Within HSE06 on r2SCAN geometries, an O atom (bonded to 2 Ga and 1 Zn; 3.00 Å from the defect) at an O vacancy (charge +2; the missing O was bonded to 1 Ga and 2 Zn; nearest metals Zn at 1.9 Å, Ga at 2.1 Å, Zn at 2.6 Å, Zn at 2.8 Å and Zn at 3.3 Å) in amorphous InGaZnO4 (remark: such values missed their lab check; a learned potential made the glass) is found to have a quadrupole coupling C_Q of ¹⁷O of 5.46 MHz. Within transition-state theory on HSE06-D3(BJ)//r2SCAN+rVV10, the reaction O-[C3H9Si]* + HfCp2Me2 → O-Hf(C5H5)2Me* + [C3H9Si]Me (HfCp2Me2 = bis(cyclopentadienyl)dimethylhafnium) at a full inhibitor layer of (dimethylamino)trimethylsilane (bound by SiMe3(NMe2) + H* → SiC3H9* + C2H7N; 2.5 per nm²), less one molecule per cell, on amorphous HfO2 with 6.7 OH per nm² (1.19 nm² cell, gas at 10 Pa) (remark: not checked against measurements; a higher saddle may lie on the way; an unconfirmed saddle; one patch of a glass that a learned potential made; with estimated vibrations) is found to have a log10 of the rate constant of the reaction from the adsorbed state in s⁻¹ (250 °C) of -21.9. Within HSE06 ΔSCF on r2SCAN geometries, a Ga atom (neighbours O at 1.86, 1.88, 1.91, 1.94 and 2.07 Å; nearest metal Ga at 2.80 Å; 2.57 Å from the defect) at interstitial H (charge +1; as a hydroxyl; nearest metals Ga at 2.5 Å, Ga at 2.6 Å, Ga at 2.6 Å, Ga at 3.2 Å and Ga at 3.3 Å) in amorphous Ga2O3 (remark: not checked against measurements; a learned potential made the glass; without the cell's charged background, about 0.2 eV higher per unit of positive charge) is found to have a core-level Ga 2p binding-energy shift (relative to its element's mean in the defect-free film) of 0.13 eV. Within ωB97X-D3(BJ), gaseous PtF6⁻ (doublet, anion of: platinum hexafluoride) is found to have a shortest Pt-F distance (center to ligand) of 1.873 Å, a longest Pt-F distance (center to ligand) of 1.924 Å, a smallest F-Pt-F angle of 90 degrees and a largest F-Pt-F angle of 180 degrees.